First-principles data

At the GGA-PBEsol level, tetragonal Zr$_{7}$Mo (P4/mmm, #123) shows a bulk elastic modulus of 105 GPa.

At the HSE level, orthorhombic CaMg$_{3}$AsSe$_{2}$Cl (Immm, #71) shows a crystal density of 3.543 g/cc, an average nearest-neighbor distance of 2.657 Å, a unit cell dimension a of 5.404 Å, a cell length b of 5.657 Å, a lattice parameter c of 11.69 Å and a mean separation ⟨d⟩ between calcium and its 6 closest neighbors of 2.848 Å.

At the SCAN+rVV10 level, CsRbAuSb (P21/m) (remark: doubtful) shows a conduction-band effective mass of 0.62 m0.

At the PET-MAD-S 1.6 (machine-learned potential) level, orthorhombic SrAu$_{2}$PdGe (Imm2, #44) (remark: doubtful: it relaxed to a cell whose proportions differ from the given one's by over 8%; without LO-TO splitting) shows a maximum zone-center phonon frequency (no LO-TO splitting) of 216 cm-1.

At the r²SCAN level, MgAs2O6 (P-31m) shows a conduction-band effective mass of 0.39 m0.

According to PET-OMAD-S (machine-learned potential), La3Ga (I4/mmm) has a bulk elastic modulus of 42 GPa.

According to r2SCAN+D3(BJ), rhombohedral MgCdO$_{2}$ (R3m, #160) (remark: doubtful) has an orientationally averaged electronic relative permittivity ε$_{r}$,∞ of 3.983 and a directionally averaged long-wavelength refractive index of 1.996.

At the HSE level, orthorhombic Au$_{5}$Ag (Cmmm, #65) (uniaxial strain ε = +1% along [010]) shows a computed VBM–CBM gap of 0.00 eV.